With r²SCAN + SOC, we obtain for orthorhombic C$_{10}$H$_{4}$F$_{2}$O$_{2}$S [Pnma] a hole-band spin splitting of 0.00 meV, a valence-band spin-splitting coefficient α of 0.00 eV Å, a magnitude of the conduction-band spin splitting of 0.00 meV and a conduction band spin splitting parameter α$_{c}$ of 0.00 eV Å. Calculations on monoclinic In$_{2}$HfI$_{4}$Br$_{2}$ [C2/m] with r²SCAN + SOC yield a hole-band spin splitting of 0.00 meV, a valence-band spin-splitting coefficient α of 0.00 eV Å, a magnitude of the conduction-band spin splitting of 0.00 meV and a conduction band spin splitting parameter α$_{c}$ of 0.00 eV Å. Calculations on tetragonal Na$_{2}$GaBS$_{4}$ [I$\bar{4}$] with r²SCAN + SOC yield a hole-band spin splitting of 0.00 meV and a magnitude of the conduction-band spin splitting of 0.00 meV. Calculations on CuSnBr3 [C2/m] with r²SCAN + SOC yield a hole-band spin splitting of 0.00 meV, a valence-band spin-splitting coefficient α of 0.00 eV Å, a magnitude of the conduction-band spin splitting of 0.00 meV and a conduction band spin splitting parameter α$_{c}$ of 0.00 eV Å. Calculations on orthorhombic rubidium tetrafluoroberyllate [Pnma] with r²SCAN + SOC yield a hole-band spin splitting of 0.00 meV, a valence-band spin-splitting coefficient α of 0.00 eV Å, a magnitude of the conduction-band spin splitting of 0.00 meV and a conduction band spin splitting parameter α$_{c}$ of 0.00 eV Å. Calculations on LaCuSnTeSe2 [Cmcm] with r²SCAN + SOC yield a hole-band spin splitting of 0.00 meV, a valence-band spin-splitting coefficient α of 0.00 eV Å, a magnitude of the conduction-band spin splitting of 0.00 meV and a conduction band spin splitting parameter α$_{c}$ of 0.00 eV Å. Calculations on triclinic Cs$_{2}$TiP$_{4}$O$_{13}$ [P$\bar{1}$] with r²SCAN + SOC yield a hole-band spin splitting of 0.00 meV, a valence-band spin-splitting coefficient α of 0.00 eV Å, a magnitude of the conduction-band spin splitting of 0.00 meV and a conduction band spin splitting parameter α$_{c}$ of 0.00 eV Å. Calculations on akimotoite (magnesium metasilicate) with r²SCAN + SOC yield a hole-band spin splitting of 0.00 meV, a valence-band spin-splitting coefficient α of 0.00 eV Å, a magnitude of the conduction-band spin splitting of 0.00 meV and a conduction band spin splitting parameter α$_{c}$ of 0.00 eV Å. With r²SCAN + SOC, we obtain for monoclinic rubidium indium oxide (Rb$_{3}$InO$_{3}$) [C2/m] a hole-band spin splitting of 0.00 meV, a valence-band spin-splitting coefficient α of 0.00 eV Å, a magnitude of the conduction-band spin splitting of 0.00 meV and a conduction band spin splitting parameter α$_{c}$ of 0.00 eV Å. Calculations on monoclinic barium strontium rhenium nitride (Ba$_{2}$SrRe$_{2}$N$_{6}$) [C2/m] with r²SCAN + SOC yield a hole-band spin splitting of 0.00 meV, a valence-band spin-splitting coefficient α of 0.00 eV Å, a magnitude of the conduction-band spin splitting of 0.00 meV and a conduction band spin splitting parameter α$_{c}$ of 0.00 eV Å. Calculations on tetragonal Zn(BH$_{4}$)$_{2}$ [I4$_{1}$22] with r²SCAN + SOC yield a hole-band spin splitting of 0.00 meV and a magnitude of the conduction-band spin splitting of 0.00 meV. Calculations on CsTlBe2F8 [C2/m] with r²SCAN + SOC yield a hole-band spin splitting of 0.00 meV, a valence-band spin-splitting coefficient α of 0.00 eV Å, a magnitude of the conduction-band spin splitting of 0.00 meV and a conduction band spin splitting parameter α$_{c}$ of 0.00 eV Å.